Calculated properties

## ordered In₀.₅Ga₀.₅S (space group R3m), isolated sheet, 1L
r2SCAN+D3(BJ) results
remark: doubtful
E_vac − E_CBM: 4.35 eV

## MoZrN₂ (space group P6̄m2), (112̄0) facet, t_film = 9.0 Å
rev-vdW-DF2 results
near-Fermi-level density of states (DOS, window half-width ≈ 0.2 eV): 0.674 states/eV per atom

## Mg3CuO4 (space group Pm-3m), Ga substituting for Cu, 1 in 4
vdW-DF-C09 results
near-Fermi-level density of states (DOS, window half-width ≈ 0.4 eV): 0.142 states/eV per atom

## NiMoWTi (space group F4̄3m)
SevenNet-0 (machine-learned potential) results
polycrystalline longitudinal sound velocity: 5.079 km/s
shear sound speed (polycrystalline): 2.072 km/s
Debye characteristic temperature from elastic data: 285.5 K